Fe6Be2H [Fm-3m, No. 225], double counting: fixed, kelvin: 600
functional: r2SCAN+DMFT at 600 K with a fixed double counting, paramagnetic
energy gap from paramagnetic DMFT: 0.0 eV